| crystal | system | theory | remark | sole stable charge state within the SnO band gap [e] |
|---|---|---|---|---|
| regular Sn-Al bond with added H near the interface of amorphous Al2O3 on SnO(001) | SnO side of interface 1, d = 0.7 Å | r2SCAN+rVV10 | one site in one model; shallow levels aren't counted; the passivant doesn't stay bonded at the defect; the defect moves or rebonds away from this site | 1 |